When Mn substituting for Ni at the Σ7 (321)[-111] symmetric tilt grain boundary in CsCl-type NiAl (1.09 solute atoms per nm²) is calculated with PBEsol + Landauer transport (remark: the same calculation in r2SCAN missed its lab check on pure metals' clean boundaries; what a magnetic solute adds depends strongly on the functional; may not be converged), the spin-up RA product is 1.41 fΩ m² and the spin-resolved specific resistance (spin down) is 1.77 fΩ m².
We ran DFT (r2SCAN) on an O atom (bonded to 3 Ga; to 3 Ga and 1 Zn without the defect; 2.03 Å from the defect) at an O vacancy (charge 0; the missing O was bonded to 3 Ga; nearest metals Ga at 1.5 Å, Ga at 1.7 Å, Ga at 2.4 Å, Ga at 3.1 Å and Ga at 3.4 Å) in amorphous Ga-Zn-O with Ga:Zn = 5:1 (remark: such values missed their lab check; a learned potential made the glass) and found that its ¹⁷O quadrupole coupling constant (C_Q) is 5.42 MHz and its quadrupolar asymmetry is 0.48.
When a surface Rh atom (bonded to 9 Rh, and to I of the adsorbate; 0.1 Å above the adsorbate-free surface's top heavy atom; one of 3 alike) beside intact adsorbed HI on bare Rh(111) slab (surface coverage 1.01 nm⁻²) is calculated with r2SCAN ΔSCF on r2SCAN+rVV10 geometries (remark: its lab check passed, but had no case like this; at best metastable, as a reacted form is lower), the Rh 3d5/2 binding energy (referenced to the Fermi level, calibrated to one measured line) is 306.88 eV, the binding energy offset of the rhodium 3d5/2 photoemission peak from the substrate's own peak is -0.34 eV, the Rh 3d5/2 core-level shift excluding final-state screening, relative to the same line of the substrate is -0.45 eV and the Rh 3d5/2 XPS shift due to final-state effects, measured from the substrate's own peak is 0.11 eV.
We ran hybrid DFT (HSE06) on B interstitial near the amorphous Al2O3/amorphous InGaZn4O7 interface (site in a-InGaZn4O7 at 1.2 Å from interface no. 1, coordinated by 3 O in the +3 state and by 3 O in the +1 state) (remark: one site in one model; its depth differs with its charge) and found that its net spin moment of the cell at charge +2 is 1 Bohr magnetons, its B–O bond length, the shortest bond of the B atom, in charge state +2 is 1.332 Å, its intrinsic atomic orbital (IAO) partial charge of B in charge state +2 is 0.33 e and its Hirshfeld spin population of the most spin-polarized atom, B, charge state +2 is 0.52 Bohr magnetons.
When Hf on Al's site next to interstitial H in wurtzite AlN [P63mc] (charge -1, spin 1/2, about C1 symmetry, nucleus: Al with 4 N at 1.88 to 1.95 Å, 3.01 Å from the atom with the most spin) is calculated with r2SCAN on HSE06 geometries (remark: the isotropic part lacks core polarization), the a_iso(²⁷Al) is 5.21 MHz and the ²⁷Al anisotropic hyperfine constant b (A∥ = a + 2b) is 8.98 MHz.
We ran r2SCAN on r2SCAN+rVV10 geometries on a C atom (bonded to 2 C and O) of intact adsorbed acetylacetone (enol) on bare Si(111) reconstructed 2×2 with adatoms and rest atoms (surface coverage 0.65 nm⁻²) (remark: the real surface's full reconstruction is left out; at best metastable, as a reacted form is lower) and found that its ground-state QTAIM charge of C is 0.36 e.
We ran PBEsol ΔSCF on r2SCAN+rVV10 geometries on a C atom (bonded to 3 H and C; one of 2 alike) of intact adsorbed iPrOH on fluorinated monoclinic HfO2(001), with 7.6 bridging F per nm² (coverage 0.95 per nm²) (remark: not checked against measurements; one of several forms of this termination; the surface is metastable, as it has a lower form) and found that its core-level C 1s binding-energy shift relative to C bonded to 3 H and C in gaseous iPrOH, a mean over 2 such atoms is -0.17 eV.
We ran HSE06 on r2SCAN geometries on an O atom (bonded to 4 Zn at 1.89 to 2.21 Å) in amorphous In-Zn-O with In:Zn = 1:3 (defect-free quenched configuration #6) (remark: such values missed their lab check; a learned potential made the glass) and found that its ¹⁷O quadrupole coupling constant (C_Q) is 3.20 MHz.
When an O atom (bonded to C; O-C 1.16 Å; one of 3 alike) of intact adsorbed Ni(CO)4 on pristine NiSi(010) in the Pnma setting with b as the smallest lattice parameter (surface coverage 0.89 nm⁻²) is calculated with RPBE ΔSCF on r2SCAN+rVV10 geometries (remark: its lab check passed, but had no case like this; the thin slab distorts; the surface is metastable, as it has a lower form; partly dissociated, with a bond stretched by over 18%; at best metastable, as a reacted form is lower), the O 1s binding energy (referenced to the Fermi level, calibrated to one measured line) is 531.90 eV.
We ran PBEsol on r2SCAN geometries on an added Y atom in a-Ti35Al15N50 (optimized from starting points in the largest free-volume pockets, avg. over sites) (remark: not checked against measurements; a learned potential made the glass; the glass settled further at some sites) and found that its solution energy with bulk yttrium as the reference state is -1.68 eV.
We ran DFT (r2SCAN) on the 24 Zn atoms in amorphous In-Ga-Zn-O (In:Ga:Zn = 1:3:2) (defect-free quenched configuration #6) (remark: not checked against measurements; a learned potential made the glass) and found that its atom-to-atom spread (1σ) of the initial-state Zn 1s shift is 0.21 eV, its lowest Zn 1s core-electron binding energy (CEBE) shift from the site average in the initial-state picture is -0.39 eV and its largest positive deviation of the initial-state Zn 1s core-electron binding energy (CEBE) from its mean over the atoms is 0.51 eV.
When the first transition state in the aqueous oxidation of the Si-Si bond of Si(OH)3-SiH2F (a cluster model of silicon) by peracetic acid (3 further explicit waters, etchant at 1 mol/L, multistep oxidation; at this point: Si-O forms and H transfer) is calculated with ωB97M-V/SMD//B3LYP-D4, the Wiberg index of the scissile Si–Si bond to the leaving group is 0.86, the IAO partial charge of the central Si is 1.52 e and the intrinsic atomic orbital (IAO) charge of the departing silicon is 0.79 e.
We ran detailed balance with unit sticking on optB88-vdW//rev-vdW-DF2 on adsorbed SiF2 on Ir(100) (remark: the same calculation in rev-vdW-DF2 missed its lab check on binding energies) and found that its common logarithm of the desorption rate coefficient k_des in s⁻¹ at 200 °C is -17.6, its common logarithm of the desorption rate coefficient k_des in s⁻¹ at 300 °C is -11.7 and its common logarithm of the desorption rate coefficient k_des in s⁻¹ at 400 °C is -7.5.
When the etch step (*O)SiF3 + HF(g) + NH3(g) → *OH + NH3(g) + SiF4(g) (HF breaking the last Si-O back bond, with NH3 as the proton's relay; once the site has reacted with 2 HF) on α-SiO2 (quartz) (10-10) with 7.6 vicinal Si–OH per nm² (1.31 nm² surface cell) is calculated with HSE06-D3(BJ)//r2SCAN+rVV10 with a ωB97M-V cluster correction (remark: not checked against measurements), the reaction energy from separated reactants to separated products is -0.04 eV and the reaction energy before product desorption (relative to isolated reactants) is -1.04 eV.
We ran r2SCAN+rVV10//rev-vdW-DF2 on Mo(PF3)6(ads) on H-precovered Mo(110) with an H areal density of 4.6 × 10^14 cm⁻² (surface cell area 1.75 nm²) (remark: the same calculation in rev-vdW-DF2 missed its lab check on clean surfaces; a ligand is bound by another atom than usual) and found that its adsorption energy E_ads (negative = bound) is -1.02 eV.
We ran r2SCAN+rVV10 on a gain peak (mostly the symmetric C-H stretch of CH3 bonded to Ru) in the infrared difference spectrum (after less before, reacting groups only, field normal to the surface, 20 cm-1 line width) of the step InMe3 → InMe2* + Me* on Ru(0001), with a quarter layer of O in hcp hollows (2×2) (cell area 1.0 nm²) (remark: such values missed their lab check in r2SCAN+rVV10; the product may have lower forms) and found that its harmonic frequency is 2935 cm⁻¹.
We ran DFT (PBEsol) on the band of the rock of CH3 bonded to Ga (mixed with the Ga-O stretch of OH bonded to Ga; the lower in wavenumber of 2 such; 2 modes per cell) at the reacting site before the step O-GaMe2* + H2O → O-GaMe(OH)* + CH4 (earlier: GaMe3 binds at O-H and loses Me as CH4) on amorphous InGaZnO4 with 6.9 OH per nm² (1.2 nm² cell) (remark: such values missed their lab check in r2SCAN+rVV10; one small patch, and a learned potential made the glass; noisy force constants) and found that its intensity-weighted band center in the harmonic approximation is 668 cm⁻¹.
We ran HSE06 ΔSCF on r2SCAN geometries on the La-Zr pair (La_Al–Zr_Al) in alpha-Al2O3 [R-3c, No. 167] (charge +1, atom: O with 2 Al at 1.86 to 1.87 Å, 1 Zr at 2.09 Å and 1 La at 2.54 Å, 2.1 Å from the defect) (remark: such values missed their lab check) and found that its O 1s binding energy shift with respect to the pristine bulk is -0.04 eV.
We ran RPBE on r2SCAN+rVV10 geometries on the short-circuited Ru(0001)/Pca2_1-HfO2(111)/Ru(0001) heterostructure (6 cation planes thick, hcp Ru strained to fit the film, abrupt single-domain model, polarization counted from cubic fluorite, with 1/2 N added for each outermost cation at its top interface, polarized away from the top interface) (remark: not checked against measurements; includes any change in the interface's reconstruction) and found that its uncorrected E_form relative to the stoichiometric interface, with the nitrogen chemical potential set by N2 at 0 K is 0.04 eV per N added.
When an O atom (bonded to 1 Ga and 3 Zn; 3.05 Å from the defect) at an O vacancy holding one H (charge -1; as H on metal; the missing O was bonded to 1 Ga and 3 Zn; nearest metals Ga at 1.8 Å, Zn at 2.1 Å, Zn at 2.2 Å, Zn at 2.8 Å and Zn at 3.2 Å) in amorphous Ga-Zn-O with Ga:Zn = 1:2 is calculated with DFT (r2SCAN) (remark: such values missed their lab check; a learned potential made the glass; metals trap two of the electrons, and in HSE06 such forms are almost never as stable as charge +1), the ¹⁷O quadrupole coupling constant (C_Q) is -3.07 MHz and the quadrupolar asymmetry is 0.42.
When F-43m GaAs containing 3.4×10²⁰ cm⁻³ of B_Ga defects (1.56% of Ga sites) (periodically doped with neutral impurities, r2SCAN cell parameters from before doping, excluding SOC) is calculated with TASK on r2SCAN geometries (remark: the same calculation in HSE06 missed its lab check), the calculated dopant-induced band-gap change ΔEg between host-derived band edges is -0.082 eV.
We ran DFT (PBEsol) on Nb_i at the pure screw dislocation, b = (1/2)⟨111⟩, in Nb [Im-3m, No. 229] (dislocation with b = 1/2⟨111⟩ lying along ⟨111⟩, defect–image distance 8.5 Å along the line) (remark: the same calculation in r2SCAN missed its lab check in other metals; may not be converged with the cell's size) and found that its defect–dislocation binding energy, positive for attraction is 0.56 eV.
When the aqueous oxidation of the Si-As bond of SiH2(OH)-AsH2 (a cluster model of arsenic-doped silicon) by ClO⁻ (microsolvated by 3 additional waters, 1 mol/L etchant, concerted oxidation) is calculated with ωB97M-V/C-PCM//B3LYP-D4 (remark: this method missed its lab check), the ΔG of the reactant complex vs. separated reactants (25 °C) is 16.2 kJ mol⁻¹, the Gibbs energy of the transition state relative to the separated reactants (Si-O forms, As-O forms, Si-As breaks and O-Cl breaks, 25 °C) is 34.2 kJ/mol and the relative Gibbs energy of the post-reaction complex (25 °C, separated reactants as zero) is -350.7 kJ mol⁻¹.
We ran DFT (r2SCAN) on an O atom (bonded to 1 In, 2 Ga and 1 Zn; 2.44 Å from the defect) at an O vacancy holding one H (charge -1; as H on metal; the missing O was bonded to 1 In, 2 Ga and 1 Zn; nearest metals Ga at 1.7 Å, Zn at 2.1 Å, In at 2.3 Å, Ga at 2.6 Å and Ga at 3.4 Å) in amorphous In-Ga-Zn-O (In:Ga:Zn = 1:4:1) (remark: such values missed their lab check; a learned potential made the glass; metals trap two of the electrons, and in HSE06 such forms are almost never as stable as charge +1; includes a lasting rearrangement of the glass; the sign means little, as η is near 1) and found that its ¹⁷O quadrupole coupling constant (C_Q) is 1.74 MHz and its quadrupolar asymmetry is 0.91.
We ran r2SCAN+rVV10 on the reaction Ga(CH3)3(g) → Ga(CH3)2* + CH3* (dissociative adsorption; Ga(CH3)2 goes to the N atom and CH3 to the Ga atom) at two bonded surface atoms (bare Ga and bare N) on clean GaN:Sc (10-10) (one Sc on the closest like outermost-layer site not bonded to the site of interest) (1.32 nm² surface cell) and found that its interatomic distance of the newly created Ga-N bond in the reaction product is 1.90 Å and its interatomic distance of the newly created C-Ga bond in the reaction product is 2.00 Å.
When an ordered monolayer of the phosphonic acid C12H27O3P (R-PO(OH)2 → RPO3H* + H*, R = dodecyl, H* on a surface anion) on uncoated GaN(10-10) substrate is calculated with rev-vdW-DF2 (remark: not checked against measurements; a small difference, which magnifies errors; at one density or more, protons moved, so the layer isn't quite the equation's product), the incremental reaction energy per added molecule (2.43 → 3.04 nm⁻², negative if exothermic) is -6.3 eV and the incremental reaction energy per added molecule (3.04 → 4.06 nm⁻², negative if exothermic) is -2.7 eV.
We ran r2SCAN+rVV10 with HSE06 band edges on N at an interstitial site (N_i) in galena (PbS) [Fm-3m, No. 225] (remark: a lower state may be missing; spin-orbit coupling matters here, and is left out; this method missed its lab check) and found that its ε(-1/0) − Ev is 0.04 eV and its Ec − ε(-1/0) is 0.77 eV.
When an O atom (neighbours In at 2.13 Å (which has 4 O), In at 2.21 Å (5 O), In at 2.38 Å (6 O), In at 2.40 Å (5 O); 2.5 Å from the defect) at an O vacancy (charge +2; the missing O was bonded to 4 In; nearest metals In at 2.3 Å, In at 2.5 Å, In at 2.5 Å, In at 3.1 Å and In at 3.6 Å) in amorphous In-Ga-Zn-O (In:Ga:Zn = 10:1:1) (broadening width 1 eV, energies corrected to reproduce the experimental peak in ZnO) is calculated with r2SCAN with a full core hole (remark: not checked against measurements; a learned potential made the glass), the X-ray absorption cross-section σ at O K-edge peak 1 of 3 is 1.06 Mb, the O K-edge XAS intensity at the top of peak 2 of 3 (as a cross section) is 0.87 Mb and the σ_peak (O K-edge XAS, peak 3 of 3) is 0.76 Mb.
We ran ωB97M-V//ωB97X-D3(BJ) on gaseous HfCl4(NCMe) (name: (acetonitrile)tetrachlorohafnium) and found that its r.m.s. radius of the captured electron's orbital in the anion after structural rearrangement is 1.9 Å.
When an extra O atom in amorphous Ti42C17N41 (mean over cells, most stable site half filled in equilibrium with ideal triplet O2 gas) is calculated with RPBE on rescaled r2SCAN geometries (remark: not checked against measurements; a most stable site has a host atom moved to another place, and a lower one may have been missed; a cell of the glass isn't fully settled; a learned potential made the glass), the decimal logarithm of the gas-phase pressure in bar at 25 °C is -103.9, the decimal logarithm of the gas-phase pressure in bar at 100 °C is -81.1 and the decimal logarithm of the gas-phase pressure in bar at 400 °C is -40.9.
When Mg diffusion by exchange with a vacancy in Ru2Al3 [I4/mmm, No. 139] (Ru-site substitutional–vacancy pair, vacancy also on the Ru site) is calculated with PBEsol on r2SCAN geometries (remark: the same calculation in r2SCAN missed its lab check; an upper bound), the activation energy for diffusion with a frozen-in vacancy concentration is 2.82 eV.
When the aqueous cleavage of the Si-O bond of Si(OSiH3)(OH)2-OSiH3 (a cluster model of SiO2) by water (no further explicit waters, etchant at 1 mol/L, associative path) is calculated with LC-ωPBE-D3(BJ)/SMD//B3LYP-D4 (remark: this method missed its lab check; the change with temperature is unreliable), the log10 of the Eyring rate constant per bond (s⁻¹) in pure water at 80 °C is -9.4 and the log10 of the Eyring rate constant per bond (s⁻¹) in pure water at 160 °C is -6.3.